formula & theory & shortest interfacial N–Ni bond, adsorbate N to surface Ni [angstrom] & shortest interfacial Cl–Ni bond, adsorbate Cl to surface Ni [angstrom] & r(C–N) within the adsorbate [angstrom] & r(N–Si) within the adsorbate [angstrom] & longest Si–Cl bond in the adsorbed species [angstrom] \\
\hline
SiCl3N(CH3)2 adsorbed on Ni-terminated δ-Ni2Si(100) (axes b < a < c) & rev-vdW-DF2 & 2.09 & 2.33 & 1.50 & 1.77 & 2.08 \\